First-principles data

Mo2Sn2S7Se [P3m1], at a pressure of 1 GPa; HISS; theoretical bandgap energy 0.00 eV
Fe5Co2Ni [I4/mmm], +2% biaxial strain parallel to (001); PBEsol+DMFT; maximum dynamically screened moment of a d shell in the paramagnetic state 2.373 μ_B; max. d-shell μ_inst 2.658 μ_B
HfPtCuIn [F-43m]; SevenNet-0 (machine-learned potential); B0 162 GPa
Mn2RuGa [P4/mmm]; MS-B86bl (remark: not the ground state); mean density of states in a window of roughly ±0.2 eV centred on EF 0.964 states/eV per atom; mean Fermi velocity ⟨vF⟩ 2.899 10⁵ m/s; DOS spin polarization near EF -19.87 %; maximum spin magnetic moment on a single atom 2.717 μ_B
Zr4AsSe5 [C2/m], +1.2% biaxial strain parallel to (001); DFT-PBEsol; volume 23.1 Å3/atom
HgInAsS [R3m]; DFT (r2SCAN); wavenumber of the lowest-lying optical phonon at the Brillouin zone centre (negative if imaginary) 27.55 cm^-1
Al4NP2As [Pm]; DFT (r2SCAN); transverse sound velocity vt of the polycrystalline aggregate 4.328 km/s; Debye temperature derived from elastic moduli 547.4 K
SnGeSe2 [P2_1/c]; TPSS (remark: doubtful: it includes the strain energy of another functional's geometry); enthalpy of formation -0.39 eV per atom
ZrSn3Se8 [P-3m1], +2.25% shear strain between [11-20] and [0001]; SCAN+rVV10; energy difference ΔE with respect to the unstrained lattice 0.483 meV per atom; shearing stress 0.264 GPa
CrSn3 [I4/mmm]; DFT (r2SCAN); volume 23.9 Å3/atom
Cu8Ga [I4/mmm], -1% uniaxial strain along [001]; GFN1-xTB (tight binding); energy difference ΔE with respect to the unstrained lattice 0.217 meV per atom; stress along the uniaxial loading direction (positive for tension) -0.296 GPa
K3AlP2 [C2/c]; DFT-PBEsol; harmonic mean of the directional hole effective masses 1.846 m_e; Voigt–Reuss–Hill shear modulus 4.08 GPa; E_Hill 11.24 GPa; Poisson's ratio (Voigt–Reuss–Hill average) 0.377; longitudinal wave velocity of the polycrystalline aggregate 3.626 km/s